DFT results

When the Li$_\text{Ga}$–P$_\text{N}$ complex in GaN (charge +1, spin 1/2, about C1 symmetry, nucleus: Ga with 3 N at 1.92 to 1.95 Å and 1 P at 2.33 Å, 2.33 Å from the atom with the most spin, mean of 2 alike) is calculated with HSE06 (remark: this charge is never the stable one; the isotropic part lacks core polarization), the ⁶⁹Ga A-tensor eigenvalue of least magnitude is -2.28 MHz, the intermediate-magnitude principal value of the ⁶⁹Ga hyperfine tensor is -3.04 MHz and the largest-magnitude principal value of the ⁶⁹Ga hyperfine tensor is 32.5 MHz.
When the Fe$_\text{Ga}$–Ge$_\text{Ga}$ complex in monoclinic Ga$_{2}$O$_{3}$ (charge 0, spin 2, on the Ga site with 4 O at a mean 1.84 Å and the Ga site with 6 O at a mean 2.00 Å, about C1 symmetry, nucleus: Ga with 4 O at 1.81 to 1.86 Å, 3.36 Å from the atom with the most spin) is calculated with HSE06 (remark: the isotropic part lacks core polarization), the ⁶⁹Ga A-tensor eigenvalue of least magnitude is 8.57 MHz, the intermediate-magnitude principal value of the ⁶⁹Ga hyperfine tensor is 9.14 MHz and the largest-magnitude principal value of the ⁶⁹Ga hyperfine tensor is 10.8 MHz.